Computed values

compound; system; method; remark; O 1s BE shift (initial state only) vs. mean O BE of the defect-free film [eV]; O 1s BE shift (initial state only, same atom, defective minus pristine) [eV]
non-crystalline InGaZnO4 formed by cooling at 270 kelvin per picosecond; "O atom (bonded to 2 Ga and 1 Zn; 2.58 Å from the defect) at an O vacancy (charge +2; the missing O was bonded to 2 In and 1 Ga; nearest metals Ga at 1.9 Å, In at 2.4 Å, In at 2.6 Å, Ga at 3.5 Å and Ga at 3.5 Å)"; DFT-r2SCAN; "not checked against measurements; a learned potential made the glass; without the cell's charged background, about 0.2 eV higher per unit of positive charge; with the core hole its sign may differ"; 0.27; 0.15